HSE06 gives the (-103) twin grain boundary in monoclinic HfO2 (remark: not checked against measurements; a lower structure may exist; may depend on the cell's size) an excess energy of the grain boundary per unit area of 1.495 J/m^2.